With r²SCAN with spin–orbit coupling, we obtain for C4H6ClCuN10 (space group P2/c) a VB spin splitting of 0.00 meV, an α (VB spin splitting) of 0.00 eV Å, a magnitude of the conduction-band spin splitting of 0.00 meV and a conduction-band spin-splitting constant α of 0.00 eV Å.
Calculations on NbTaO5 (space group P21/c) with r²SCAN with spin–orbit coupling yield a VB spin splitting of 0.00 meV, an α (VB spin splitting) of 0.00 eV Å, a magnitude of the conduction-band spin splitting of 0.00 meV and a conduction-band spin-splitting constant α of 0.00 eV Å.